Simulation summary

crystal; space group; functional; result; experiment
1T-ZrSe2; P-3m1; r2SCAN+D4; "minimum VB1–VB2 splitting over states near the VBM 0.00 eV; hole effective mass in the lightest direction 0.30 m_0; largest principal effective mass of holes 0.98 m_0; splitting between the top two valence bands at the VBM 0.22 eV; average in-plane electron effective mass 0.44 m_0"; -
H2LiO2P; C2/m, #12; r2SCAN+D4; "minimum VB1–VB2 splitting over states near the VBM 0.28 eV; hole effective mass in the lightest direction 3.94 m_0; largest principal effective mass of holes 6.29 m_0; splitting between the top two valence bands at the VBM 0.55 eV; ratio of largest to smallest in-plane hole effective mass 1.6; in-plane m*h,min 3.94 m_0"; -
AgAlHgSe3; C222_1, #20; r2SCAN+D4; "minimum VB1–VB2 splitting over states near the VBM 0.00 eV; hole effective mass in the lightest direction 1.36 m_0; largest principal effective mass of holes 2.67 m_0; splitting between the top two valence bands at the VBM 0.12 eV"; -
BiIrZr; F-43m, #216; r2SCAN+D4; "minimum VB1–VB2 splitting over states near the VBM 0.00 eV; hole effective mass in the lightest direction 0.55 m_0; largest principal effective mass of holes 0.55 m_0; splitting between the top two valence bands at the VBM 0.00 eV"; -
zinc-blende CdSe; F-43m; r2SCAN+D4; "minimum VB1–VB2 splitting over states near the VBM 0.00 eV; hole effective mass in the lightest direction 0.76 m_0; largest principal effective mass of holes 0.76 m_0; splitting between the top two valence bands at the VBM 0.00 eV"; CdSe (P63mc): hole mass 0.6 m_e (density-of-states)
WMoSeS3; P3m1; r2SCAN+D4; "minimum VB1–VB2 splitting over states near the VBM 0.46 eV; hole effective mass in the lightest direction 0.91 m_0; largest principal effective mass of holes 1.20 m_0; splitting between the top two valence bands at the VBM 0.75 eV; average in-plane electron effective mass 0.37 m_0"; -
BiBr3; P2_1/c, #14; r2SCAN+D4; "minimum VB1–VB2 splitting over states near the VBM 0.00 eV; hole effective mass in the lightest direction 2.45 m_0; largest principal effective mass of holes 12.13 m_0; splitting between the top two valence bands at the VBM 0.10 eV; larger of the average electron and hole effective masses 3.54 m_0; ratio of the larger to the smaller of the average electron and hole effective masses 5.02"; -
ilmenite-type MnO3Sn; -; r2SCAN+U; "minimum VB1–VB2 splitting over states near the VBM 0.00 eV; hole effective mass in the lightest direction 2.09 m_0; largest principal effective mass of holes 6.54 m_0; splitting between the top two valence bands at the VBM 0.23 eV; abs(Ec↑ − Ec↓) 0.00 eV; absolute VBM offset between spin channels 0.00 eV"; -
GeTe3I2; P-3m1; r2SCAN+D4; "minimum VB1–VB2 splitting over states near the VBM 0.39 eV; hole effective mass in the lightest direction 0.54 m_0; largest principal effective mass of holes 10.12 m_0; splitting between the top two valence bands at the VBM 0.57 eV; average in-plane electron effective mass 0.14 m_0"; -
beta-BiI; -; r2SCAN+D4; "minimum VB1–VB2 splitting over states near the VBM 0.29 eV; hole effective mass in the lightest direction 0.54 m_0; largest principal effective mass of holes 13.8 m_0; splitting between the top two valence bands at the VBM 0.51 eV; maximum electron or hole effective mass over all directions 13.8 m_0"; -
CuHgSBr; Pmc21; r2SCAN+D4; "minimum VB1–VB2 splitting over states near the VBM 0.00 eV; hole effective mass in the lightest direction 0.43 m_0; largest principal effective mass of holes 17.34 m_0; splitting between the top two valence bands at the VBM 0.07 eV; ratio of largest to smallest in-plane hole effective mass 12.0; in-plane m*h,min 0.43 m_0"; -
AsClHg2; Pmma, #51; r2SCAN+D4; "minimum VB1–VB2 splitting over states near the VBM 0.20 eV; hole effective mass in the lightest direction 0.13 m_0; largest principal effective mass of holes 2.52 m_0; splitting between the top two valence bands at the VBM 0.35 eV; larger of the average electron and hole effective masses 0.33 m_0"; -